Calculated properties

Task: estimate the r2SCAN result for GaAlH6 (space group R-3).
Answer: formation energy 0.09 eV/atom

Task: estimate the r2SCAN result for cubic MgRhSb (space group #216).
Answer: electron-phonon resistivity at 300 K 13.3 μΩ cm